We ran GGA-PBEsol on the noncentrosymmetric orthorhombic Pca2₁ polymorph of ZrO2 (monodomain (001) film at a biaxial strain of -3%, Voigt axes set with 1 on the long axis and 3 on the polarization vector counted from the fluorite structure) (remark: not checked against measurements; functionals disagree widely) and found that its piezoelectric coefficient e33 is -0.52 C/m².